Calculated properties

transition-state theory on optB88-vdW//r2SCAN+rVV10 (no better than guessing on published processes) predicts that the initial uptake of (1-ethyl-1,4-cyclohexadiene)(ethylbenzene)ruthenium after the inhibitor 3-hexyne (100 Pa; a layer with a one-molecule gap in each cell wherever it stays) on bare ruthenium(0001) versus amorphous SiO2, OH coverage 4.1 nm⁻² (partial pressure of the precursor: 10 Pa) (remark: r2SCAN+rVV10 missed its lab check on sticking probabilities; first steps on ideal surfaces, not a film's selectivity; one patch of a glass that a learned potential made; the reference surface relaxed to a lower form; the slab has a lower form; this approach missed its lab check on selectivity; uptake on Ru(0001) is rough; uptake on SiO2 is rough) has a log10 uptake rate on Ru(0001) minus log10 uptake rate on SiO2 at 150 °C of -51.0.